DFT results

We ran r2SCAN on tetragonal Au2Y(001) surface (I4/mmm) (17.9 Å film) and found that its mean nearest-neighbor separation is 2.995 Å, its slab thickness between the outermost nuclei is 16.46 Å and its separation of the closest pair of atoms is 2.981 Å.
We ran HSE06 on monoclinic Al2Ga3P5(100) surface (C2) (4.3 Å film) and found that its mean nearest-neighbor separation is 2.403 Å, its slab thickness between the outermost nuclei is 5.039 Å and its separation of the closest pair of atoms is 2.268 Å.
We ran HSE06 on tetragonal N2OZr2(101) surface (I4/mmm) (11.3 Å film) and found that its mean nearest-neighbor separation is 2.015 Å, its slab thickness between the outermost nuclei is 9.329 Å and its separation of the closest pair of atoms is 1.953 Å.
When cubic Bi2Pd(110) surface (Fm-3m) (14.3 Å film) is calculated with r2SCAN, the mean nearest-neighbor separation is 2.876 Å, the slab thickness between the outermost nuclei is 12.08 Å and the separation of the closest pair of atoms is 2.785 Å.
We ran PBEsol on cubic MnRh2Zr(110) surface (Fm-3m) (8.9 Å film) and found that its mean nearest-neighbor separation is 2.644 Å, its slab thickness between the outermost nuclei is 6.811 Å and its separation of the closest pair of atoms is 2.577 Å.
We ran r2SCAN on cubic BaInPd(001) surface (P2_13) (10.7 Å film) and found that its mean nearest-neighbor separation is 2.802 Å, its slab thickness between the outermost nuclei is 9.068 Å and its separation of the closest pair of atoms is 2.585 Å.
We ran r2SCAN on hexagonal CScSnZr(11-20) surface (P-6m2) (5.0 Å film) and found that its mean nearest-neighbor separation is 2.392 Å, its slab thickness between the outermost nuclei is 3.199 Å and its separation of the closest pair of atoms is 2.122 Å.
We ran r2SCAN on rock-salt tantalum(IV) carbide(001) surface (Fm-3m) (4.4 Å film) and found that its mean nearest-neighbor separation is 2.146 Å, its slab thickness between the outermost nuclei is 2.273 Å and its separation of the closest pair of atoms is 2.146 Å.
We ran r2SCAN on tetragonal HfN2V2W(110) surface (P4mm) (4.3 Å film) and found that its mean nearest-neighbor separation is 2.049 Å, its slab thickness between the outermost nuclei is 2.564 Å and its separation of the closest pair of atoms is 1.924 Å.
When rhombohedral CGeSi8(11-20) surface (R3m) (3.7 Å film) is calculated with PBEsol, the mean nearest-neighbor separation is 2.155 Å, the slab thickness between the outermost nuclei is 2.694 Å and the separation of the closest pair of atoms is 1.819 Å.
We ran r2SCAN+D3(BJ) on a 2D slab of 4Hb-tantalum disulphide (3 layers) and found that its mean nearest-neighbor separation is 2.464 Å, its vertical distance between the top and bottom atoms is 14.92 Å and its mean spacing of neighbouring layers is 5.937 Å.
We ran r2SCAN on trigonal In7Mg2(0001) surface (P-31m) (21.9 Å film) and found that its mean nearest-neighbor separation is 3.115 Å, its slab thickness between the outermost nuclei is 19.31 Å and its separation of the closest pair of atoms is 3.053 Å.